Simulation summary

rev-vdW-DF2 predicts that an ordered monolayer of the thiol C4H10S (R-SH → RS* + ½ H2, R = butyl) on bare Cu(111) (5.21 molecules per nm², 2 per cell) (remark: this kind of calculation missed its lab check; without the metal adatoms that real thiolates bind; such tilts were far too large) has an average tail tilt angle from the surface normal of 35 °.

rev-vdW-DF2 predicts that an ordered monolayer of the phosphonic acid C8H19O3P (R-PO(OH)2 → RPO3H* + H*, R = octyl, H* on a surface anion) on bare anatase TiO2(101) slab (2-molecule cell, 5.17 molecules/nm²) (remark: this kind of calculation missed its lab check; such tilts were far too large; protons moved, so the layer isn't quite the equation's product) has an average tail tilt angle from the surface normal of 21 °.

rev-vdW-DF2 gives an ordered monolayer of the aminosilane C12H29NSi (O-H* + R-SiMe2(NMe2) → O-SiMe2R* + HNMe2, R = octyl) on OH-terminated α-Al2O3(0001) with a bridging OH density of 15.3 nm⁻² (2-molecule cell, 3.41 molecules/nm²) (remark: this kind of calculation missed its lab check; such tilts were far too large) an average tail tilt angle from the surface normal of 25.5 °.

rev-vdW-DF2 predicts that an ordered monolayer of the phosphonic acid C6H7O3P (R-PO(OH)2 → RPO3* + H2, R = phenyl) on adsorbate-free Co(0001) surface (2-molecule cell, 3.81 molecules/nm²) (remark: this kind of calculation missed its lab check; such tilts were far too large) has an average tail tilt angle from the surface normal of 9 °.

rev-vdW-DF2 predicts that an ordered monolayer of the thiol C18H38S (R-SH → RS* + ½ H2, R = octadecyl) on bare Mo(110) (4.09 molecules per nm², 2 per cell) (remark: this kind of calculation missed its lab check; such tilts were far too large) has an average tail tilt angle from the surface normal of 44 °.

rev-vdW-DF2 predicts that an ordered monolayer of the alkyne C10H18 (R-C≡CH → RCC* + ½ H2, R = octyl) on bare TiN(100) (4.48 molecules per nm², 2 per cell) (remark: this kind of calculation missed its lab check; such tilts were far too large) has an average tail tilt angle from the surface normal of 38 °.

rev-vdW-DF2 gives an ordered monolayer of the alkene C14H12 (Si-H* + R-CH=CH2 → Si-CH2CH2R*, R = biphenyl-4-yl) on Si(111), with one H on each top Si atom (5.21 molecules per nm², 2 per cell) (remark: this kind of calculation missed its lab check; such tilts were far too large) an average tail tilt angle from the surface normal of 5.5 °.

rev-vdW-DF2 gives an ordered monolayer of the phosphonic acid C6H7O3P (R-PO(OH)2 → RPO3* + H2, R = phenyl) on adsorbate-free Ru(0001) surface (2-molecule cell, 4.54 molecules/nm²) (remark: this kind of calculation missed its lab check; such tilts were far too large) an average tail tilt angle from the surface normal of 1 °.